compound	symmetry	system	functional	remark	result
Tl$_2$O	R$\bar{3}$m	-	r2SCAN+rVV10	-	square root of the per-axis mean-square displacement (MSD) of Tl at 298 K 0.129 Å; square root of the per-axis mean-square displacement (MSD) of O at 298 K 0.147 Å
Zr$_2$HfCa$_3$N$_6$	C2/m	-	r2SCAN + SOC	The undoped crystal's own electrons and holes change the coefficient by 10 μV/K or more up to 10¹⁸ per cm³ at 900 K, and the second set's often at heavier doping and lower temperature too. Those values hang on the gap, and on giving electrons and holes the same relaxation time. r2SCAN usually makes a gap too narrow. HSE06 gives these bands a gap of 1.38 eV	relaxation-time-normalized electrical conductivity of the undoped crystal along its most conductive axis at 600 K 0.0028 ×10¹⁸ per Ω m s; relaxation-time-normalized electrical conductivity of the undoped crystal along its most conductive axis at 900 K 0.073 ×10¹⁸ per Ω m s; σ$_2$/τ (undoped, 600 K) 0.0028 ×10¹⁸ per Ω m s; σ$_2$/τ (undoped, 900 K) 0.073 ×10¹⁸ per Ω m s; relaxation-time-normalized conductivity at 600 K (undoped, third-highest principal value) 0.0021 ×10¹⁸ per Ω m s; relaxation-time-normalized conductivity at 900 K (undoped, third-highest principal value) 0.058 ×10¹⁸ per Ω m s
NpO2F2	R-3m	-	r2SCAN+rVV10	-	first-neighbor distance r(Np–O) 1.73 Å; first-neighbor distance r(Np–F) 2.41 Å
NiMgF$_5$	P2$_1$/c	temp. 300 K	r2SCAN+U	-	κ$_L$ along a in a single 100 nm grain 2.7 W/mK; b-axis lattice thermal conductivity of a single 100 nm grain 3.2 W/mK; lattice thermal conductivity κ$_L$ of an individual 100 nm crystallite along the c axis 2.3 W/mK
Engel's salt (KMgH$_9$C$_2$O$_{10}$)	-	-	r2SCAN	has imaginary modes	maximum imaginary frequency in the phonon spectrum (given as negative) -505 cm⁻¹; maximum phonon frequency 3573 cm⁻¹; zone-center wavenumber ν$_{LO}$ of the highest longitudinal mode 3573 cm⁻¹
HgMg$_2$Se$_3$	Cc	hole carriers	HSE06 + SOC	-	900 K Seebeck coefficient when doped to 1e+18 carriers per cubic centimeter 720 μV/K; 900 K Seebeck coefficient when doped to 1e+19 carriers per cubic centimeter 522 μV/K; 900 K Seebeck coefficient when doped to 1e+20 carriers per cubic centimeter 326 μV/K; 900 K Seebeck coefficient when doped to 1e+21 carriers per cubic centimeter 143 μV/K
brownmillerite GaMnCa$_2$O$_5$	Pnma	temp. 300 K	r2SCAN+U	-	percentage ratio of third-order to harmonic forces under classical thermal sampling 18; percentage contribution of four-phonon processes to the scattering of heat-carrying phonons 7; off-diagonal contribution to lattice thermal conductivity in percent 21
AlInCaF$_6$	P312	hole carriers	r2SCAN + SOC	-	600 K Seebeck coefficient when doped to 1e+18 carriers per cubic centimeter 751 μV/K; 600 K Seebeck coefficient when doped to 1e+19 carriers per cubic centimeter 553 μV/K; 600 K Seebeck coefficient when doped to 1e+20 carriers per cubic centimeter 357 μV/K; 600 K Seebeck coefficient when doped to 1e+21 carriers per cubic centimeter 172 μV/K